Compound & Case & Functional & Remark & Si 2p3/2 binding energy (referenced to the vacuum level of the adsorbate-free surface, calibrated to one measured line) [eV] & Si 2p3/2 chemical shift referenced to the substrate's own Si 2p3/2 line [eV] \\
\hline
dried amorphous SiO$_2$ surface with strained, exposed Si and a free OH density of 1.4 nm⁻² & Si atom (bonded to O and 3 C) of intact adsorbed SiMe3(OMe), surface concentration Γ = 0.69 nm⁻² & HSE06 ΔSCF on r²SCAN+rVV10 geometries & its lab check passed, but had no case like this; one small patch, and a learned potential made the glass; the surface is metastable, as it has a lower form & 107.88 & -0.97 \\
Si(111):H with a single H on every topmost Si atom & surface Si atom (bonded to 3 Si, and to C of the adsorbate; 0.1 Å below the adsorbate-free surface's top heavy atom) beside reacted CF2 (turned into CHF2 (with H from the slab, on Si)), surface concentration Γ = 0.87 nm⁻² & HSE06 ΔSCF on r²SCAN+rVV10 geometries & other products may be lower & 104.33 & 0.27 \\